Relaxed structures from a DFT study of Ga on Hf's site near the interface of amorphous HfO2 on amorphous In3GaZn2O8

They can include metastable forms and reference structures, such as a clean host or a free molecule. Learned potentials proposed many of the starting structures, and made any amorphous part.

A periodic cell (Ga21Hf79In60O320Zn40, net moment 1 μB), relaxed in HSE06:
520
Lattice="11 11 0 -11 11 0 0 0 26.6804" pbc="T T T"
In 1.681 20.248 0.219
O 4.331 5.748 0.337
In 1.714 9.234 0.283
O 4.328 16.785 0.312
O -5.995 11.045 0.541
O 5.057 11.015 0.525
Ga 0.835 4.057 0.747
O -7.554 8.295 0.704
O 3.476 8.275 0.708
Ga 0.827 15.082 0.746
In -1.355 1.796 0.941
O -0.49 5.379 0.909
In -1.361 12.826 0.947
O -0.5 16.396 0.91
O 0.408 7.775 1.124
Zn -5.945 12.903 1.109
Zn 5.072 12.874 1.107
O 0.383 18.795 1.092
O -3.97 5.314 1.417
Zn -4.103 7.405 1.411
Zn 6.901 7.383 1.436
O -3.977 16.301 1.442
O -3.571 9.656 1.46
O 7.422 9.687 1.469
O -2.144 7.351 1.563
O -2.152 18.356 1.565
In -1.396 9.394 1.792
In -1.398 20.397 1.773
O 0.593 2.571 1.904
In -6.174 9.522 1.948
O 0.69 10.213 1.897
In -9.093 11.938 1.921
In 1.891 11.942 1.942
O 0.595 13.59 1.904
O 0.688 21.217 1.879
O 1.934 5.05 1.97
In 4.855 9.509 1.956
O 1.929 16.069 1.963
In 3.657 6.514 2.109
In 3.646 17.533 2.09
In -2.107 5.271 2.346
Zn -3.794 11.414 2.263
Zn 7.213 11.41 2.335
Ga 0.73 6.446 2.401
O 3.555 13.147 2.432
O -7.446 13.158 2.438
Zn 5.924 15.132 2.409
In -2.105 16.272 2.352
Ga 0.716 17.47 2.378
O -1.772 11.412 2.477
O 9.23 11.41 2.48
O -4.558 13.291 2.51
O 6.44 13.284 2.517
Zn -5.06 15.137 2.481
O -5.636 7.632 2.744
O -1.829 3.212 2.774
O 5.37 7.62 2.766
O -1.827 14.211 2.772
O -7.902 10.416 2.929
O 3.104 10.399 2.913
O 2.1 18.368 3.246
Zn 3.014 3.815 3.284
O 2.114 7.353 3.263
Zn 3.022 14.823 3.263
O 4.601 16.042 3.424
O 4.596 5.037 3.463
O -5.238 10.71 3.533
O 5.753 10.698 3.558
O -0.513 16.985 3.647
O -0.515 5.975 3.654
In 1.52 9.244 3.695
In 1.508 20.257 3.68
Zn -6.797 11.844 3.848
Zn 4.195 11.838 3.847
O -0.754 9.1 3.883
O -0.762 20.105 3.874
In -0.009 3.351 4.004
Zn -3.234 13.431 3.967
Zn 7.761 13.457 3.974
In 0.001 14.355 4
O -3.112 5.632 4.239
O -3.111 16.632 4.243
O 0.64 1.287 4.317
O 0.651 12.282 4.305
In -1.072 11.12 4.518
In 9.923 11.12 4.523
In -5.25 6.583 4.649
In 5.749 6.587 4.674
In -1.785 7.391 4.666
In -1.781 18.396 4.664
O 1.835 3.994 4.766
O 1.849 14.989 4.755
O -3.742 8.104 4.856
O 7.26 8.103 4.874
O -3.003 11.679 4.945
O 7.988 11.683 4.941
In -4.39 9.943 5.313
In 6.61 9.939 5.334
O -7.549 12.32 5.506
O 3.45 12.306 5.508
O -1.207 3.684 5.644
O -1.197 14.682 5.64
O 3.81 6.907 5.681
O -9.182 9.3 5.731
O 1.823 9.292 5.744
O -3.936 14.098 5.681
O 7.057 14.103 5.689
O 3.809 17.91 5.661
Ga -2.918 4.663 5.856
Ga -2.911 15.657 5.853
In 2.588 5.258 6.227
In 2.591 16.261 6.216
O -4.694 5.527 6.348
O -6.285 9.713 6.309
O 4.718 9.707 6.332
In -9.492 12.108 6.255
In 1.509 12.109 6.256
O -4.688 16.517 6.357
O -1.119 7.909 6.55
Ga -7.675 8.473 6.501
Ga 3.328 8.468 6.521
O -0.37 11.019 6.529
O 10.624 11.019 6.531
O -1.114 18.911 6.548
Ga -6.76 11.407 6.911
Ga 4.239 11.405 6.92
Zn -5.496 14.599 6.877
Zn 5.5 14.602 6.88
Zn 0.293 9.158 6.978
In -3.389 12.424 6.952
In 7.607 12.43 6.954
Zn 0.297 20.162 6.975
O -3.588 10.361 7.201
O 7.416 10.367 7.212
O -5.448 12.574 7.399
O 5.548 12.575 7.405
O 3.83 4.263 7.499
O -2.199 5.301 7.459
O 1.012 5.498 7.496
O 3.826 15.266 7.495
O -2.193 16.3 7.456
O 1.011 16.501 7.482
In -0.438 3.961 7.667
In -0.432 14.961 7.664
O 0.835 2.237 7.922
Ga -1.861 7.033 7.944
O -8.28 11.278 7.911
O 2.717 11.278 7.918
O 0.839 13.237 7.923
Ga -1.857 18.033 7.941
O -1.937 2.304 8.073
O -1.932 13.302 8.069
Zn -4.647 6.058 8.17
Zn -4.63 17.048 8.179
O 2.801 19.108 8.235
O 2.805 8.103 8.253
In -0.708 11.568 8.571
In 10.288 11.571 8.571
O -3.471 7.552 8.742
O 7.535 7.55 8.742
O -4.669 15.079 8.812
O 6.326 15.086 8.811
O 0.466 9.754 8.866
O 0.463 20.759 8.863
Zn 1.468 6.712 8.988
Zn 1.469 17.714 8.974
In -3.975 9.659 9.089
In 7.02 9.655 9.095
O -0.6 7.01 9.29
O -0.597 18.013 9.29
Zn -5.584 12.318 9.414
Zn 5.411 12.318 9.423
Zn -8.877 12.924 9.359
Zn 2.127 12.918 9.362
In 4.303 4.463 9.544
In -8.394 9.778 9.525
In 2.606 9.776 9.533
In 4.297 15.464 9.544
O -5.99 10.386 9.578
O 5.002 10.386 9.585
O -1.97 10.036 9.739
O 9.024 10.039 9.74
O -3.715 12.248 9.728
O 7.279 12.257 9.734
In -2.983 14.352 9.748
In -2.99 3.357 9.752
O -0.976 4.229 9.794
O -5.741 6.42 9.829
O 5.272 6.411 9.841
O -0.97 15.228 9.789
O -7.02 13.453 9.888
O 3.976 13.454 9.896
O 2.651 16.647 10.249
O 2.663 5.653 10.259
Ga -0.505 8.791 10.263
Ga -0.506 19.797 10.258
O -0.588 1.195 10.522
O -0.584 12.19 10.522
O 1.31 8.023 10.717
O -8.691 11.441 10.74
O 2.31 11.437 10.749
O 1.323 19.032 10.705
Ga -1.208 5.897 10.782
Ga -1.203 16.898 10.777
In 7.005 7.049 10.997
In -4.004 7.052 10.985
In 3.787 7.171 11.145
In 3.764 18.177 11.133
O 1.645 2.958 11.187
O -2.999 5.266 11.17
O -4.352 9.074 11.164
O 6.632 9.063 11.16
O 1.643 13.953 11.2
O -2.992 16.262 11.169
O -1.842 7.657 11.329
In -2.488 11.576 11.255
In 8.511 11.581 11.255
O -1.842 18.657 11.328
O -7.433 9.143 11.538
O 3.556 9.133 11.547
Ga -5.84 10.125 11.545
In -0.396 3.026 11.581
Ga 5.15 10.118 11.552
In -0.396 14.023 11.576
O -2.494 2.705 11.773
Zn -10.251 11.384 11.845
Zn 0.749 11.379 11.85
O -2.489 13.701 11.766
In -7.437 12.909 11.921
In 3.553 12.912 11.935
O 4.048 4.06 12.115
In 2.036 4.774 12.11
O -0.201 9.682 12.093
O 4.037 15.062 12.118
In 2.026 15.779 12.111
O -0.203 20.685 12.078
O -0.122 5.229 12.166
O -5.575 11.879 12.227
O 5.414 11.876 12.229
O -0.129 16.229 12.167
O -5.601 6.755 12.542
O 5.414 6.746 12.566
In 1.325 8.322 12.789
In 1.321 19.327 12.779
Zn -2.968 4.206 12.912
Zn -2.94 15.208 12.908
O -2.922 10.713 13.048
O 8.058 10.696 13.032
In -1.88 8.793 13.084
In -1.883 19.799 13.082
O -0.167 1.523 13.16
O 2.61 6.596 13.18
O -0.181 12.512 13.159
O 2.59 17.598 13.163
Ga 4.995 5.081 13.271
Ga 4.963 16.106 13.272
O -8.372 12.01 13.568
O 2.617 12.003 13.585
O 5.197 9.847 13.669
O -5.792 9.856 13.668
O -4.591 15.084 13.809
O 6.386 15.13 13.825
O -0.298 7.488 13.858
O -0.305 18.503 13.856
O 1.247 3.94 13.956
Zn -5.132 8.047 13.985
Zn 5.869 8.05 14.025
O 1.23 14.945 13.966
O -3.27 7.754 14.108
O 7.732 7.761 14.119
Hf -4.631 11.409 14.232
Hf 6.359 11.413 14.215
Zn -7.616 10.373 14.339
O -1.798 4.597 14.411
Hf -0.025 5.578 14.366
Zn 3.384 10.366 14.358
O -1.793 15.604 14.419
Hf -0.028 16.596 14.372
O -8.765 8.779 14.647
Hf 1.204 2.034 14.687
O 2.227 8.765 14.679
Zn -1.226 11.737 14.699
Zn 9.786 11.756 14.707
Hf 1.173 13.043 14.685
O 4.34 5.296 15.008
O 4.305 16.326 15.002
O -5.771 12.931 15.109
O 5.231 12.945 15.087
Hf 3.159 6.976 15.324
O -10.517 10.962 15.394
O 0.503 10.969 15.403
O -2.92 11.428 15.434
O 8.062 11.513 15.386
Hf 3.132 18.018 15.352
Zn -2.712 6.738 15.585
Zn -2.707 17.754 15.596
O -0.535 2.461 15.663
O -6.101 7.988 15.684
O 4.883 7.99 15.716
O -0.577 13.439 15.668
O 1.492 5.937 15.822
Hf -5.149 14.886 15.784
Hf 5.807 14.938 15.793
O 1.477 16.95 15.819
O -0.993 5.954 16.246
O 5.862 10.744 16.184
O -5.164 10.755 16.172
O 2.442 13.334 16.235
O -8.526 13.4 16.235
O -7.895 10.737 16.291
O 3.168 10.671 16.334
O -0.999 16.973 16.257
Hf -1.739 3.869 16.432
O -4.072 5.498 16.392
O -3.49 13.807 16.41
O 7.484 13.863 16.381
Hf -1.73 14.892 16.444
O -4.01 16.444 16.394
Hf 1.378 9.739 16.649
Hf -9.637 9.745 16.676
Hf 4.34 12.256 16.813
Hf -6.648 12.206 16.854
O -3.33 7.963 17.081
O 7.613 7.976 17.093
Hf -5.166 8.947 17.206
O 2.517 7.808 17.302
Hf 5.812 8.97 17.277
Hf 7.759 11.962 17.322
O 4.55 14.448 17.306
O 2.487 18.857 17.271
O -0.183 8.286 17.379
Hf -3.165 11.931 17.363
O -6.313 14.405 17.356
O -0.222 19.303 17.4
O 0.154 4.14 17.603
Hf 0.611 6.391 17.64
O 0.17 15.136 17.579
O -1.453 10.695 17.69
O 9.423 10.699 17.671
Hf 0.641 17.422 17.653
Hf 2.034 3.327 17.917
Hf 2.08 14.326 17.912
O -1.739 2.114 18.21
O -2.355 4.688 18.209
O 5.944 12.38 18.19
O -2.338 15.651 18.241
O -5.039 12.275 18.323
O -1.734 13.067 18.307
Hf -3.914 6.048 18.356
O 5.289 7.342 18.416
O -5.678 7.428 18.447
Hf -1.925 8.835 18.37
Hf -3.904 17.01 18.361
Hf -1.977 19.835 18.364
O -6.491 9.922 18.524
O -3.744 10.056 18.526
O 1.417 10.61 18.489
O -9.725 10.69 18.464
O 7.165 10.067 18.621
O 2.196 5.215 18.711
O -7.628 12.894 18.678
O 3.396 12.864 18.684
O 2.187 16.219 18.701
O 4.536 9.817 18.753
O 0.905 2.148 19.114
O 0.909 13.145 19.052
Hf -0.524 0.586 19.209
Hf 3.492 8.023 19.203
Hf -0.393 11.545 19.239
O 5.939 15.825 19.244
Hf -0.957 3.698 19.43
Hf -7.384 8.175 19.389
Hf 5.289 13.974 19.437
Hf -0.879 14.651 19.434
O -4.975 15.796 19.372
O -0.309 5.884 19.516
O -2.636 7.221 19.516
Hf -5.743 13.987 19.451
O -0.303 16.861 19.524
O -2.643 18.179 19.509
O 1.461 7.717 19.762
O 1.489 18.746 19.76
O -0.911 9.495 20.019
Ga 5.933 10.637 20.049
Hf -5.1 10.713 20.039
O -0.994 20.525 19.982
Hf 2.734 11.517 20.061
Hf -8.515 11.687 20.086
O -4.173 13.404 20.53
O 6.918 13.592 20.466
Hf 1.521 5.766 20.648
O 3.652 6.601 20.633
Hf 1.547 16.8 20.627
O 3.63 17.584 20.648
O -1.175 1.961 20.679
O -2.257 4.552 20.732
O -8.307 9.728 20.744
O -6.492 12.039 20.726
O 4.703 11.964 20.671
O -1.023 12.862 20.746
O 3.009 9.537 20.777
O -2.208 15.426 20.771
O -5.95 9.052 20.907
O 0.494 3.995 21.029
O 0.856 11.11 20.977
O -10.382 11.2 20.989
O 0.597 14.961 21
Hf -1.68 6.38 21.146
O -6.72 14.683 21.13
Hf 0.787 9.053 21.237
O 4.358 14.681 21.153
Hf -1.697 17.308 21.151
Hf 0.661 20.088 21.196
O 7.372 10.96 21.308
O -3.675 10.624 21.392
O 5.868 9.37 21.556
O 2.457 12.869 21.62
O -8.715 12.92 21.719
O 0.134 6.984 21.907
O 0.095 17.969 21.889
Hf -3.476 3.544 22.012
Hf 0.505 13.116 22.029
Hf -3.519 14.474 22.009
Hf 0.294 2.137 22.079
O -2.93 7.628 22.12
O -2.951 18.574 22.113
Hf 4.391 5.482 22.198
Hf 4.404 16.503 22.214
O -4.578 5.258 22.376
O -4.596 16.187 22.385
O 2.277 5.644 22.526
O 2.271 16.649 22.529
Hf -7.13 9.15 22.592
Hf 7.974 9.512 22.596
Hf 4.049 9.159 22.656
Hf -2.762 9.543 22.676
Hf -6.86 13.143 22.65
Hf 4.23 13.158 22.653
O -0.938 20.405 22.731
O -0.737 9.416 22.794
O 1.916 19.585 22.827
O 2.034 8.567 22.853
O -2.142 5.355 23.084
O -6.791 11.034 23.121
O 4.15 11.081 23.15
O -2.164 16.335 23.086
O 6.237 13.387 23.244
O -2.054 2.615 23.267
O 4.839 7.323 23.259
O -6.236 7.39 23.273
O -4.83 13.352 23.272
O -2.166 13.611 23.315
O 4.032 4.049 23.622
O 4.064 15.062 23.624
O 0.554 0.66 23.69
O 0.678 11.66 23.715
O 0.45 3.244 23.813
Hf -3.719 6.599 23.811
Hf 1.381 6.883 23.826
O 0.425 14.213 23.775
Hf -3.758 17.57 23.796
Hf 1.334 17.862 23.816
O 8.531 10.887 24.193
O 7.191 8.639 24.261
O -3.698 8.652 24.268
O -2.365 10.919 24.263
Hf -1.251 4.21 24.545
O -7.804 12.814 24.55
Hf -1.286 15.18 24.534
O 3.243 12.886 24.584
Hf -0.572 21.22 24.605
Hf -0.455 10.262 24.684
Hf -3.487 12.71 24.696
Hf 7.559 12.703 24.659
O -7.289 9.214 24.849
O 3.844 9.2 24.824
O -0.051 5.922 24.901
O 6.116 11.239 24.938
O -0.079 16.891 24.892
O -5.237 5.822 24.996
O 5.756 5.78 25.023
O 2.83 6.306 25.045
O -4.862 11.173 24.953
O 2.796 17.31 25.042
Hf 1.153 1.865 25.247
O 0.616 8.518 25.245
O 0.533 19.495 25.204
Hf -6.873 11.121 25.267
Hf 4.118 11.145 25.271
Hf 1.184 12.917 25.254
O -2.954 3.522 25.453
O -2.575 6.266 25.488
O -2.943 14.497 25.532
O -2.607 17.264 25.477
Hf 3.847 4.322 25.592
Hf -6.525 7.402 25.58
Hf 4.514 7.373 25.607
Hf 3.854 15.336 25.594
O -0.192 0.536 26.139
Hf -3.681 9.883 26.066
Hf 7.266 9.909 26.077
O -0.404 3.102 26.199
O -1.673 9.153 26.215
O -0.143 11.592 26.18
O -0.39 14.127 26.193
O -1.747 20.146 26.184
O 2.159 3.491 26.271
Zn -4.227 4.697 26.292
O 2.16 14.53 26.275
Zn -4.24 15.673 26.323
Hf -0.993 18.11 26.336
Hf -0.959 7.11 26.361
O -5.727 14.16 26.363
O 5.271 14.214 26.434
O -4.97 8.32 26.544
O -8.647 11.302 26.491
O 2.382 11.29 26.504
O 6.041 8.3 26.592
O -3.051 11.954 26.647
O 7.959 11.967 26.604
